Simulation summary

oxygen-vacancy–fluorine complex near the interface of a-Al2O3-capped β-Ga2O3(-201), 3.3 Å from interface 1 on the β-Ga2O3 side | HSE06 (remark: one site in one model; not checked against measurements) | binding energy (positive if bound) relative to interstitial F 4.5 Å into the β-Ga2O3 (Fermi level at the VBM of β-Ga2O3): 4.69 eV | binding energy (positive if bound) relative to interstitial F 4.5 Å into the β-Ga2O3 (Fermi level at mid-gap of β-Ga2O3): 4.69 eV | binding energy (positive if bound) relative to interstitial F 4.5 Å into the β-Ga2O3 (Fermi level at the CBM of β-Ga2O3): 2.42 eV